Simulation summary

At the PBE level, AlIn3O6 in R3, rhombohedral shows an atomic volume of 12.0 Å^3/atom. According to WC, MoVS3Se in P3m1, trigonal ((0001) in-plane biaxial strain of -3.6%, no out-of-plane cell relaxation) has a total magnetic moment per atom of 0.00 Bohr magnetons per atom. According to r²SCAN+D3(BJ), hexagonal lanthana ([0001] axis strained uniaxially by -2%) has an electron band mass of 1.25 mₑ. At the PBE+D3(BJ) level, Ga3SbAs2 in P3m1 (remark: doubtful: it includes the strain energy of another functional's geometry) shows a heat of formation of -0.21 eV/atom.